DFT results

Zn5Sn3P6Te2 (space group I-43m)
functional: r2SCAN
atomic volume: 24 Å³ per atom

Ta2Si3As (space group P3112)
functional: r2SCAN
rigidity modulus: 132 GPa
Young modulus: 318 GPa

KBa3Sn2TaO10 (space group P4/mmm)
functional: r2SCAN
atomic volume: 15 Å³ per atom

YCoSn2 (space group P21/m)
functional: r2SCAN
E_form: -0.4 eV per atom

zinc tantalate (space group P321)
functional: DD-r²SCANH with spin-orbit coupling
theoretical E_gap: 5.6 eV
experiment: ZnTa2O6 (Pbcn): band gap 4.36 eV

Ca2BCN (space group Cmcm)
functional: r2SCAN
rigidity modulus: 35 GPa
Young modulus: 94 GPa

V7N6 (space group R-3)
functional: r2SCAN
bulk modulus B: 297 GPa

CePt3 (space group Pm-3m)
functional: PBEsol
E_form: -0.9 eV per atom

Ti4PdZnGa10 (space group Pmmm)
functional: r2SCAN
magnetization M: 0.0 μB/atom

Sr2InPaO6 (space group P21/c), (010) surface
functional: r2SCAN
surface energy per unit area: 1.2 J/m²

Ca2PtAuC8 (space group P-6m2)
functional: r2SCAN
magnetization M: 0.0 μB/atom

MgTiVO4 (space group P4122)
functional: r²SCAN+U
magnetization M: 0.0 μB/atom

Sr2Ga2O5 (space group P21/c)
functional: r2SCAN
E_form: -2.5 eV per atom

Tl2AgAuHfTe4 (space group Pccm)
functional: r2SCAN
crystallographic density Dx: 7.82 g cm⁻³
formation energy with respect to competing phases: 35 meV per atom
crystal binding energy relative to isolated atoms: 3.36 eV per atom

Cs4Na3SrSbTe3 (space group C2/m)
functional: HSE06+D3
theoretical E_gap: 2.2 eV

Ni6IrCu (space group P-6m2), hydrogen interstitial
functional: r2SCAN
H–host binding energy for a single guest atom: -0.11 eV
effective volume of one added hydrogen atom: 2.0 Å3
change in the cell's net magnetic moment due to a single hydrogen interstitial: -0.48 μ_B
decrease in total magnetic moment on adding one H atom: 0.48 μ_B

Hf2Os3Ga2 (space group I4/mmm)
functional: r2SCAN
magnetization M: 0.0 μB/atom

YReN2 (space group Pnma)
functional: revTPSS
E_form: -0.9 eV per atom

chalcopyrite silver indium sulfide
functional: HSE06
theoretical direct gap Eg^dir: 1.48 eV
bandgap calculated with spin–orbit coupling (SOC): 1.47 eV
experiment: band gap 1.9 eV (chalcopyrite), band gap 1.9 eV (chalcopyrite, direct, at unspecified low temperature, electroreflectance)

Y3Zn (space group Pnma)
functional: r2SCAN
bulk modulus B: 47 GPa

copper(I) hexafluoroantimonate (space group R-3)
functional: r2SCAN
E_form: -2.2 eV per atom

Sr2TaAs3O12 (space group P-31m)
functional: r²SCAN+U, scaled to measurement
Eem(Mn²⁺) from r²SCAN+U: 2.54 eV

CdSnP8O22 (space group P-1)
functional: r2SCAN
theoretical E_gap: 4.5 eV

Li2CdSiSe4 (space group P21)
functional: HSE06
theoretical direct gap Eg^dir: 3.45 eV
bandgap calculated with spin–orbit coupling (SOC): 3.32 eV